9-fold supercell of the Σ5(210) GB in Co containing B at interstitial position 1 by PET-OMATPES (a learned potential) → segregation energy normalised per defect -2.42 eV, E_GB 1.18 J/m2, excess free volume 0.300 Å
Σ13(320) grain boundary in Rh with S at interstitial site 1, Si at the roomy substitutional site and S at the tight substitutional site by PET-MAD (a learned potential) → segregation energy normalised per defect -1.25 eV, E_GB -0.892 J/m2, excess free volume 1.76 Å
W Σ3(112) with substitutional S at the compressed GB site by PET-MAD (a learned potential) → segregation energy normalised per defect -1.75 eV, E_GB -1.55 J/m2, excess free volume 1.10 Å
Σ13(510) grain boundary in Mo with C at interstitial sites 1 and 3 by PET-MAD (a learned potential) → segregation energy normalised per defect -1.40 eV, E_GB -0.0896 J/m2, excess free volume 0.426 Å
Ga substituting for Si in plane 1 (site 2, 1 Ti, 1 Ge and 3 Si neighbors) of the amorphous Ti0.50(Si,Ge)0.50/Si0.5Ge0.5 interface (wide sample 9) by a tunnelling model on r2SCAN (VASP, relaxed) → log₁₀(ρ_c in Ω·cm²) -9.17
O on Ru(0001) exposed to 17 L O2 at 300 K by kinetic Monte Carlo on r2SCAN (VASP) → coverage of adsorbed oxygen 0.35 ML
P hopping along Si⁰-Si²⁺-O at a Si(001)/SiO2 interface, model B (entry 10: Si-Si 2.33 Å, Si-O-Si 137°) by PET-MAD (a learned potential) → reaction energy ΔE for the diffusion step 0.178 eV, migration energy barrier 0.915 eV
As_Si at the a-Ti0.33Si0.67/Si contact (plane 3, site 1, 4 Si neighbours, sample 1) by r2SCAN (VASP, relaxed, force limit: 0.01) → energy change on segregation from the bulk -0.635 eV, Φ_Bn shift -0.487 eV, excess volume introduced by the dopant 1.72 Å^3